Simulation summary

We ran HSE06 ΔSCF on r²SCAN+rVV10 geometries on a surface Hf atom (bonded to 3 O and 4 F, and to O of the adsorbate; 2.2 Å below the adsorbate-free surface's top heavy atom) beside intact adsorbed Mo(CO)6 on surface-fluorinated (-111)-oriented monoclinic HfO₂ (fluorine areal density 18.3 nm⁻²) (adsorbate coverage of 0.76 per nm²) (remark: its lab check passed, but had no case like this; the surface is metastable, as it has a lower form; a bond of the surface opens; less sure, as electrons probably drifted into a level that the hole pulls down; less sure for a transition metal in a compound) and found that its core-level Hf 4f7/2 binding-energy shift (relative to the substrate's own line) is 1.01 eV.